Computed values

Within AMSET without the carriers' screening of phonons (r²SCAN's bands fitted to HSE06's, without spin-orbit coupling), ordered CdGe0.5Si0.5P2 [I-4, #82] (temperature: 600, bands: hse06, carriers: holes, doping: 19) is found to have a μh (AMSET, 600 K) of 57 cm2/V·s, a hole drift mobility along the second-best axis at T = 600 K from AMSET of 51 cm2/V·s, a fraction of hole scattering due to polar phonons in the pure crystal at 600 K of 93 %, a polar optical phonon scattering rate of holes in the pure crystal at 600 K of 51.5 per ps, a μh (p = 10¹⁹ cm⁻³, 600 K, AMSET) of 39 cm2/V·s and an AMSET electrical conductivity at 600 K for a hole concentration of 10¹⁹ cm⁻³ of 62 S/cm.

Within AMSET without the carriers' screening of phonons (r²SCAN's bands fitted to HSE06's, with spin-orbit coupling), MgZnS2 [I-42d] (temperature: 600, bands: hse06, carriers: holes, doping: 19) is found to have a μh (AMSET, 600 K) of 5 cm2/V·s, a hole drift mobility along the second-best axis at T = 600 K from AMSET of 5 cm2/V·s, a fraction of hole scattering due to polar phonons in the pure crystal at 600 K of 92 %, a polar optical phonon scattering rate of holes in the pure crystal at 600 K of 268.7 per ps, a μh (p = 10¹⁹ cm⁻³, 600 K, AMSET) of 4 cm2/V·s and an AMSET electrical conductivity at 600 K for a hole concentration of 10¹⁹ cm⁻³ of 7 S/cm.